First-principles data

crystal & system & functional & remark & result \\
\hline
Si(111) capped by a monolayer of H, one on each topmost Si & etch step (*Si)SiCl3 + HCl(g) → *SiH + SiCl4(g) (HCl breaking the last Si-Si back bond; once the site has reacted with 2 HCl), in-plane supercell area: 1.15 nm2 & r²SCAN+rVV10 & this method missed its lab check on barriers; a higher saddle may lie on the way; other bonds change too & intrinsic activation energy (relative to the adsorbed reactant) 1.72 eV; energy of the transition state relative to the isolated reactants 1.54 eV; E_TS − E_products(ads) 2.39 eV; overall barrier including desorption (largest rise from any state to a later one) 1.72 eV \\
substitutional defect Cu_Se in an unsupported 2H-WSe₂ sheet one monolayer thick & - & hybrid DFT (HSE06) & such sites, shapes and spins missed their lab check & μ_spin, net, at charge +1 0.0 μB; separation between the Cu atom and its closest neighbour, W, for q = +1 2.65 Å; Cu Bader charge, charge state +1 0.08 e; μ_spin, net, at charge 0 1 μB; separation between the Cu atom and its closest neighbour, W, for q = 0 2.62 Å; Cu Bader charge, charge state 0 0.05 e \\